Simulation summary

formula & space group & functional & remark & result \\
\hline
ZnNaRbO$_2$ & I4mm, tetragonal & DFT-HSE06 & - & formation enthalpy -1.18 eV atom⁻¹ \\
SnIn$_3$Ba$_2$ & Cm, monoclinic & DFT-PBEsol & doubtful: this method may have relaxed the cell to another structure than the given one & electron-phonon coupling constant λ 0.662; electronic mean free path at room temperature 3.376 nm \\